Task: estimate the PBEsol ΔSCF on r2SCAN+rVV10 geometries result for a C atom (in a molecule with no bond to the surface; bonded to 3 H and Ga; C-Ga 1.96 Å) of intact adsorbed GaMe3 on a-SiO$_{2}$ (4.1 OH/nm²) (coverage = 0.69/nm2) (remark: its lab check passed, but had no case like this; one small patch, and a learned potential made the glass; the surface is metastable, as it has a lower form).
Answer: C 1s XPS peak position on a binding-energy scale zeroed at the adsorbate-free surface's vacuum level and calibrated with one measured line 288.83 eV